Computed values

Ca$_{2}$Mn(BO$_{3}$)$_{2}$ [P$\bar{1}$]
functional: r2SCAN+U
average Bader volume of Ca: 11.7 Å3
average Bader volume of Mn: 9.5 Å3
average Bader volume of B: 1.5 Å3
average Bader volume of O: 13.8 Å3